First-principles data

When a suspended (10-10)-oriented film, 1.27 nm in thickness, of titanium in P6_3/mmc (atomic layers: 10, termination: Ti (both surfaces), as-cut outer layer spacing: 0.85 Å) is calculated with r²SCAN (remark: not checked against measurements; magnetic here, unlike the bulk, perhaps spuriously), the excess energy with respect to bulk at 0 K is 0.362 eV atom⁻¹ and the energy relative to bulk, normalised to the nominal surface area (T = 0 K) is 2.13 J/m².
When a free-standing wire, 0.63 nm across and running along [111], of triniobium aluminide in Pm-3n (wire stoichiometry Al4Nb12, 16 atoms in the 1D unit cell) is calculated with RPBE on rescaled r²SCAN geometries (remark: not checked against measurements; partly reconstructed from the ideal cut), the excess energy with respect to bulk at 0 K is 1.478 eV atom⁻¹ and the energy relative to bulk, normalised to the nominal surface area (T = 0 K) is 2.09 J/m².
When a suspended (100)-oriented film, 1.21 nm in thickness, of nickel in Fm-3m (7-atomic-layer-thick film) is calculated with RPBE on rescaled PBEsol geometries (remark: not checked against measurements), the excess energy with respect to bulk at 0 K is 0.221 eV atom⁻¹ and the energy relative to bulk, normalised to the nominal surface area (T = 0 K) is 1.96 J/m².
When a suspended (11-20)-oriented film, 1.4 nm in thickness, of intermetallic Ni2Al3 in P-3m1 (7-atomic-layer-thick film) is calculated with r²SCAN (remark: not checked against measurements), the excess energy with respect to bulk at 0 K is 0.226 eV atom⁻¹ and the energy relative to bulk, normalised to the nominal surface area (T = 0 K) is 1.88 J/m².
When a suspended (100)-oriented film, 0.89 nm in thickness, of tantalum carbide in Fm-3m (4-atomic-layer-thick film) is calculated with PBEsol on rescaled r²SCAN geometries (remark: not checked against measurements), the excess energy with respect to bulk at 0 K is 0.282 eV atom⁻¹ and the energy relative to bulk, normalised to the nominal surface area (T = 0 K) is 1.83 J/m².
We ran PBEsol on rescaled r²SCAN geometries on a free-standing wire, 0.84 nm across and running along [001], of zirconium disilicide in Cmcm (wire stoichiometry Zr4Si8, 12 atoms in the 1D unit cell) (remark: not checked against measurements) and found that its excess energy with respect to bulk at 0 K is 1.072 eV atom⁻¹ and its energy relative to bulk, normalised to the nominal surface area (T = 0 K) is 2.18 J/m².
We ran r²SCAN on a free-standing wire, 0.87 nm across and running along [0001], of niobium disilicide in P6_222 (wire stoichiometry Nb9Si18, 27 atoms in the 1D unit cell) (remark: not checked against measurements; partly reconstructed from the ideal cut; magnetic here, unlike the bulk, perhaps spuriously) and found that its excess energy with respect to bulk at 0 K is 0.907 eV atom⁻¹ and its energy relative to bulk, normalised to the nominal surface area (T = 0 K) is 2.17 J/m².
We ran PBEsol on rescaled r²SCAN geometries on a free-standing wire, 0.92 nm across and running along [100], of hafnium disilicide in Cmcm (wire stoichiometry Hf5Si10, 15 atoms in the 1D unit cell) (remark: not checked against measurements; partly reconstructed from the ideal cut) and found that its excess energy with respect to bulk at 0 K is 0.880 eV atom⁻¹ and its energy relative to bulk, normalised to the nominal surface area (T = 0 K) is 2.03 J/m².
When a free-standing wire, 0.48 nm across and running along [100], of purple plague in Fm-3m (wire stoichiometry Al4Au2, 6 atoms in the 1D unit cell) is calculated with RPBE on rescaled r²SCAN geometries (remark: not checked against measurements), the excess energy with respect to bulk at 0 K is 1.062 eV atom⁻¹ and the energy relative to bulk, normalised to the nominal surface area (T = 0 K) is 1.10 J/m².
We ran RPBE on rescaled r²SCAN geometries on a suspended (001)-oriented film, 0.89 nm in thickness, of intermetallic Cu3Al in Pmmn (8 atomic planes, both surfaces mixed Al-Cu, terminating cut 0.77 Å above the next Cu plane, b longer than a) (remark: not checked against measurements) and found that its excess energy with respect to bulk at 0 K is 0.195 eV atom⁻¹ and its energy relative to bulk, normalised to the nominal surface area (T = 0 K) is 1.11 J/m².
When a suspended (100)-oriented film, 2.25 nm in thickness, of hafnium nitride in Fm-3m (10-atomic-layer-thick film) is calculated with r²SCAN (remark: not checked against measurements), the excess energy with respect to bulk at 0 K is 0.106 eV atom⁻¹ and the energy relative to bulk, normalised to the nominal surface area (T = 0 K) is 1.66 J/m².
When a free-standing wire, 0.81 nm across and running along [100], of zirconium trialuminide in I4/mmm (D0₂₃ structure, 12 atoms per repeat unit, composition Al9Zr3) is calculated with PBEsol on rescaled r²SCAN geometries (remark: not checked against measurements), the excess energy with respect to bulk at 0 K is 1.093 eV atom⁻¹ and the energy relative to bulk, normalised to the nominal surface area (T = 0 K) is 2.07 J/m².
We ran r²SCAN on a free-standing wire, 0.86 nm across and running along [001], of palladium monosilicide in Pnma (wire stoichiometry Pd12Si12, 24 atoms in the 1D unit cell) (remark: not checked against measurements; partly reconstructed from the ideal cut) and found that its excess energy with respect to bulk at 0 K is 0.648 eV atom⁻¹ and its energy relative to bulk, normalised to the nominal surface area (T = 0 K) is 1.51 J/m².
We ran r²SCAN on a free-standing wire, 0.64 nm across and running along [10-10], of intermetallic Pd2Al3 in P-3m1 (wire stoichiometry Al9Pd6, 15 atoms in the 1D unit cell) (remark: not checked against measurements; partly reconstructed from the ideal cut) and found that its excess energy with respect to bulk at 0 K is 1.019 eV atom⁻¹ and its energy relative to bulk, normalised to the nominal surface area (T = 0 K) is 1.66 J/m².
When a free-standing wire, 0.48 nm across and running along [100], of intermetallic OsAl in Pm-3m (wire stoichiometry Al2Os2, 4 atoms in the 1D unit cell) is calculated with RPBE on rescaled r²SCAN geometries (remark: not checked against measurements), the excess energy with respect to bulk at 0 K is 1.881 eV atom⁻¹ and the energy relative to bulk, normalised to the nominal surface area (T = 0 K) is 2.61 J/m².
When a free-standing wire, 1.07 nm across and running along [001], of iridium monosilicide in Pnma (wire stoichiometry Ir20Si20, 40 atoms in the 1D unit cell) is calculated with RPBE on rescaled r²SCAN geometries (remark: not checked against measurements), the excess energy with respect to bulk at 0 K is 0.637 eV atom⁻¹ and the energy relative to bulk, normalised to the nominal surface area (T = 0 K) is 1.90 J/m².
When a free-standing wire, 1.05 nm across and running along [100], of intermetallic Al3Hf in I4/mmm (D0₂₂ phase, 20 atoms per 1D unit cell, Al15Hf5) is calculated with RPBE on rescaled r²SCAN geometries (remark: not checked against measurements; partly reconstructed from the ideal cut), the excess energy with respect to bulk at 0 K is 0.683 eV atom⁻¹ and the energy relative to bulk, normalised to the nominal surface area (T = 0 K) is 1.65 J/m².
We ran RPBE on rescaled r²SCAN geometries on a free-standing wire, 1.7 nm across and running along [100], of tantalum phosphide in I4_1md (wire stoichiometry Ta24P24, 48 atoms in the 1D unit cell) (remark: not checked against measurements) and found that its excess energy with respect to bulk at 0 K is 0.498 eV atom⁻¹ and its energy relative to bulk, normalised to the nominal surface area (T = 0 K) is 2.13 J/m².
When a free-standing wire, 0.42 nm across and running along [111], of tantalum nitride in Fm-3m (wire stoichiometry Ta5N5, 10 atoms in the 1D unit cell) is calculated with PBEsol on rescaled r²SCAN geometries (remark: not checked against measurements), the excess energy with respect to bulk at 0 K is 1.767 eV atom⁻¹ and the energy relative to bulk, normalised to the nominal surface area (T = 0 K) is 2.83 J/m².
When a free-standing 0.94 nm diameter [100] nanowire of RhSi in Pnma (28 atoms per repeat, as Rh14Si14) is calculated with r²SCAN (remark: not checked against measurements; partly reconstructed from the ideal cut), the excess energy with respect to bulk at 0 K is 0.695 eV atom⁻¹ and the energy relative to bulk, normalised to the nominal surface area (T = 0 K) is 1.91 J/m².
We ran r²SCAN on a suspended (001)-oriented film, 2.86 nm in thickness, of intermetallic Ru2Al3 in I4/mmm (20 atomic planes, both surfaces ending in Al 1.26 Å above the adjacent Ru plane as cut) (remark: not checked against measurements) and found that its excess energy with respect to bulk at 0 K is 0.081 eV atom⁻¹ and its energy relative to bulk, normalised to the nominal surface area (T = 0 K) is 1.37 J/m².
We ran PBEsol on rescaled r²SCAN geometries on a free-standing wire, 0.95 nm across and running along [001], of titanium disilicide in Cmcm (wire stoichiometry Ti6Si12, 18 atoms in the 1D unit cell) (remark: not checked against measurements) and found that its excess energy with respect to bulk at 0 K is 0.907 eV atom⁻¹ and its energy relative to bulk, normalised to the nominal surface area (T = 0 K) is 2.48 J/m².